First-principles data

Compound, Case, Functional, Remark, Reactive adsorption energy from the gas (negative if exothermic) [eV]
Ta(NMe2)5 adsorbed on bare C54-TiSi2(001), "coverage 0.64 per nm², reacted: split into TaC8H24N4 (on Si and Ti) and C2H6N (on Ti), 1 Ta-N bond opened", optB88-vdW, "not checked against measurements; the thin slab distorts; the surface is metastable, as it has a lower form; other products may be lower", -3.59
NF3 adsorbate on Si(111) with a complete Si–H termination layer, "coverage 0.87 per nm², reacted: split into NF2 (on Si) and F (on Si), 1 F-N bond opened", rev-vdW-DF2//r2SCAN+rVV10, not checked against measurements; other products may be lower, -2.25
Si2H6 adsorbed at the bare (110) facet of RuAl, "coverage 1.00 per nm², reacted: split into 2 × SiH (on Ru) and 4 × H (on Ru), 4 Si-H and 1 Si-Si bonds opened", r2SCAN+rVV10, this method missed its lab check, -7.01
"SiHMe3 adsorbed on dried amorphous SiO2, with strained, exposed Si and 1.4 free OH per nm²", "coverage 0.69 per nm², reacted: split into SiC3H9 (on O) and H (on Si), 1 Si-H bond opened", rev-vdW-DF2//r2SCAN+rVV10, "the same calculation in r2SCAN+rVV10 missed its lab check; one small patch, and a learned potential made the glass; the surface is metastable, as it has a lower form; other products may be lower", -2.80
SiBr4 adsorbed on the clean Cu(111) surface, "coverage 1.14 per nm², reacted: split into SiBr3 (on Cu) and Br (on Cu), 1 Br-Si bond opened", r2SCAN+rVV10, this method missed its lab check; other products may be lower, -2.26
Si(nPr)Cl3 adsorbed on bare monoclinic WO3(001), "coverage 0.92 per nm², reacted: split into SiC3H7Cl2 (on O and W) and Cl (on W), 1 Si-Cl bond opened", HSE06-D3//r2SCAN+rVV10, not checked against measurements; other products may be lower, -1.10
"ZnEt2 adsorbed on fluorinated bixbyite In2O3(111), with 10.1 F per nm²", "coverage 0.56 per nm², reacted: split into ZnC2H5 (on F) and C2H5 (on O), 1 Zn-C bond opened", rev-vdW-DF2//r2SCAN+rVV10, "not checked against measurements; electrons probably enter the slab's conduction band, so it's sensitive to the cell and method; one of several forms of this termination; other products may be lower", -2.34
N2O adsorbed on 4H-SiC(0001) with monolayer H termination of the top Si atoms, "coverage 1.02 per nm², reacted: split into N2 (unbound) and OH (with H from the surface, on Si), 1 N-O bond opened", rev-vdW-DF2//r2SCAN+rVV10, not checked against measurements; other products may be lower, -3.71
"SiH2(NMe2)2 adsorbed on Ru(0001), with a quarter layer of O in hcp hollows (2×2)", "coverage 0.99 per nm², reacted: split into SiC4H12N2 (on O and Ru) and 2 × H (on Ru), 2 Si-H bonds opened", rev-vdW-DF2, not checked against measurements; other products may be lower, -3.09
hexafluoroacetylacetone (enol) adsorbed on bare β-Ga2O3(010), "coverage 0.73 per nm², reacted: split into C5HO2F6 (on Ga and O) and H (on O), 1 O-H bond opened", r2SCAN+rVV10, "not checked against measurements; the surface is metastable, as it has a lower form; other products may be lower", -3.26
"atomic F adsorbed on hydroxylated rutile SnO2(110), with 4.7 terminal OH and 4.7 bridging OH per nm²", "coverage 0.78 per nm², reacted: HF (with H from the surface, unbound)", rev-vdW-DF2//r2SCAN+rVV10, not checked against measurements; depends on the slab's thickness; other products may be lower, -1.36
SiCl4/fluorinated w-ZnO(10-10) (11.9 F nm⁻²), "coverage 0.75 per nm², reacted: split into SiCl3 (on O) and Cl (on Zn), 1 Si-Cl bond opened", HSE06-D3//r2SCAN+rVV10, "not checked against measurements; the surface is metastable, as it has a lower form; other products may be lower", -1.48